Computed values

We ran RPBE//rev-vdW-DF2 on CH₃C(C)CHC(CH₂)CH₃ on the (0001) surface of ruthenium (remark: the same calculation in rev-vdW-DF2 missed its lab check) and found that its E_f (vs. CH₄(g), H₂(g)) is 7.08 eV. We ran r²SCAN on self-trapped holes (a peroxide at charge +2) in amorphous Ga2O3 (on atoms within a few Å of an O site at the top of the valence band, originally bonded to Ga at 1.84 Å, Ga at 1.92 Å, Ga at 2.11 Å, Fermi level at the conduction band minimum, against the perfect film) (remark: a learned potential made the glass; not checked against measurements, and a related check on crystals missed; one site in one model) and found that its E_f (q = +2) is 4.23 eV. We ran r2SCAN+rVV10//rev-vdW-DF2 on the Si-terminated HfSi(210) slab with C2 adsorbed (bulk axes b < c < a) (remark: the same calculation in rev-vdW-DF2 missed its lab check) and found that its E_f (vs. CH₄(g), H₂(g)) is 3.65 eV. We ran rev-vdW-DF2 on MoH(CO)₂ on the (110) surface of molybdenum (remark: this method missed its lab check) and found that its E_form using solid Mo and CH₄, H₂O and H₂ gases as references is 1.25 eV. When Ti(N(CH3)2)2(HCl)(NH) adsorbed on N/Ti-terminated TiN(100) is calculated with rev-vdW-DF2 (remark: this method missed its lab check), the formation energy w.r.t. Ti(s) + CH₄(g) + NH₃(g) + HCl(g) + H₂(g) is 0.04 eV. When hfac adsorbed on Ir(111) (hfac: hexafluoroacetylacetonate) is calculated with optB88-vdW//rev-vdW-DF2 (remark: the same calculation in rev-vdW-DF2 missed its lab check), the formation energy w.r.t. H₂O(g) + CH₄(g) + HF(g) + H₂(g) is 8.30 eV. When COOH* on NiSi(010) (Ni/Si termination, cell with b < a < c) is calculated with optB88-vdW//rev-vdW-DF2 (remark: the same calculation in rev-vdW-DF2 missed its lab check), the E_form (ref. H₂O(g), CH₄(g), H₂(g)) is 0.91 eV. We ran HSE06 on interstitial H in amorphous In-Ga oxide (In:Ga = 1:5) (mean over sites, Fermi level at the conduction band minimum, against ½H2) (remark: a learned potential made the glass; not checked against measurements; some of its traps are shallow in r2SCAN, and may ionise in a larger cell) and found that its E_f (q = -1) is 0.52 eV. We ran optB88-vdW//rev-vdW-DF2 on CH₂C(CH)O on the (111) surface of rhodium (remark: the same calculation in rev-vdW-DF2 missed its lab check) and found that its E_form (ref. CH₄(g), H₂O(g), H₂(g)) is 3.37 eV. When SiClCH₂CHCH₂ on the Si-terminated (111) surface of NiSi₂ is calculated with r2SCAN+rVV10//rev-vdW-DF2 (remark: the same calculation in rev-vdW-DF2 missed its lab check), the formation energy w.r.t. CH₄(g) + SiH₄(g) + HCl(g) + H₂(g) is 1.05 eV. When a substitutional chlorine impurity (Cl_O) in an amorphous oxide of In and Ga in the atomic ratio 1:1 (at an O site originally bonded to Ga at 1.84 Å, Ga at 1.84 Å, In at 2.18 Å, Fermi level at the conduction band minimum, against ½Cl2 and ½O2) is calculated with r²SCAN (remark: a learned potential made the glass; not checked against measurements; one site in one model; the ion has left its site, so it's more like an interstitial near a neutral vacancy), the E_f (q = -1) is 3.57 eV. We ran HISS on low-density amorphous InGaZnO₄ (mass density 5.24 g/cm³) containing an F_i defect (mean over sites, Fermi level at the conduction band minimum, against ½F2) (remark: a learned potential made the glass; not checked against measurements) and found that its E_f (q = -1) is -3.83 eV. We ran optB88-vdW//rev-vdW-DF2 on Al(acac)I adsorbed on Al/Ni-terminated NiAl(110) (acac: acetylacetonate) (remark: the same calculation in rev-vdW-DF2 missed its lab check; some starts fell apart, so it may be short-lived) and found that its formation energy w.r.t. Al(s) + CH₄(g) + H₂O(g) + HI(g) + H₂(g) is 0.59 eV. We ran HISS on the +2 charge state of a peroxide created by self-trapping of holes in a-In-Zn-O (In-to-Zn ratio of 1 to 1) (on atoms within a few Å of an O site at the top of the valence band, originally bonded to Zn at 1.97 Å, Zn at 2.05 Å, In at 2.15 Å, In at 2.19 Å, Fermi level at the conduction band minimum, against the perfect film) (remark: a learned potential made the glass; not checked against measurements, and a related check on crystals missed; one site in one model; includes a lasting rearrangement of the glass) and found that its E_f (q = +2) is 2.87 eV. We ran RPBE//rev-vdW-DF2 on the SiBrCl–TiSi₂(131) adsorption system (Strukturbericht C54 substrate, Si/Ti termination, Miller indices in the a < b < c setting) (remark: the same calculation in rev-vdW-DF2 missed its lab check; some starts fell apart, so it may be short-lived) and found that its formation energy w.r.t. HCl(g) + SiH₄(g) + HBr(g) + H₂(g) is -2.73 eV. We ran r²SCAN on absorbed moisture (a single H2O, molecular or as two -OH groups) in amorphous indium-gallium-zinc oxide with a metal atom ratio of 1:4:1 (at a site beside a void where it rests at charge 0 as two hydroxyls, with O bonded to Ga at 2.01 Å, In at 2.11 Å, and O bonded to Ga at 1.93 Å, In at 2.33 Å, Fermi level at the conduction band minimum, against water vapour) (remark: a learned potential made the glass; not checked against measurements, and a related check on crystals missed; without dispersion; one site in one model) and found that its E_f (q = 0) is -0.73 eV. When fluorine interstitial defect in a-In-Ga-O, In/Ga = 3/1 (mean over sites, Fermi level at the conduction band minimum, against ½F2) is calculated with HISS (remark: a learned potential made the glass; not checked against measurements), the E_f (q = -1) is -3.33 eV. When Pt(CH₂CHCH) on the (111) surface of platinum is calculated with optB88-vdW//rev-vdW-DF2 (remark: the same calculation in rev-vdW-DF2 missed its lab check), the formation energy with Pt(s), CH₄(g) and H₂(g) as reference states is 3.14 eV. We ran HISS on oxygen vacancy near the a-HfO₂/a-InGaZnO₄ interface (6.5 Å into the amorphous InGaZnO4 from interface 2, at a site bonded to 1 Ga + 1 In + 1 Zn, Fermi level at the VBM of amorphous InGaZnO4, against O2 molecules) (remark: one site in one model; not checked against measurements) and found that its E_f (q = +1) is 2.16 eV and its E_f (q = 0) is 4.44 eV. When a substitutional nitrogen impurity (N_O) in an amorphous oxide of In and Zn in the atomic ratio 5:1 (at an O site originally bonded to In at 2.04 Å, In at 2.07 Å, In at 2.11 Å, Fermi level at the conduction band minimum, against ½N2 and ½O2) is calculated with HSE06 (remark: a learned potential made the glass; not checked against measurements, and a related check on crystals missed; a single hole may be bound too weakly; one site in one model), the E_f (q = 0) is 4.71 eV. We ran r2SCAN+rVV10//rev-vdW-DF2 on Zr(CH3NCH2)(N(CH3)2)3 adsorbed on Si-terminated ZrSi2(021) (axes c < a < b) (remark: the same calculation in rev-vdW-DF2 missed its lab check) and found that its E_form using solid Zr and CH₄, NH₃ and H₂ gases as references is 3.93 eV. We ran RPBE//rev-vdW-DF2 on SiH₂N(C(CH₃)(NCH(CH₃)₂))(CH(CH₃)₂)* on Cu(111) (remark: the same calculation in rev-vdW-DF2 missed its lab check) and found that its formation energy w.r.t. CH₄(g) + NH₃(g) + SiH₄(g) + H₂(g) is 8.93 eV. We ran rev-vdW-DF2 on CCHCC adsorbed on W(110) (remark: this method missed its lab check) and found that its E_f (vs. CH₄(g), H₂(g)) is 3.29 eV. When the O-site F dopant in amorphous InGaZnO (In/Ga/Zn = 2/1/1) (mean over sites, Fermi level at the conduction band minimum, against ½F2 and ½O2) is calculated with DD-PBE0 (remark: a learned potential made the glass; not checked against measurements; the sites that gave a value needn't be typical; some sites trap no further electrons; some of its traps are shallow in r2SCAN, and may ionise in a larger cell), the E_f (q = -1) is 0.41 eV.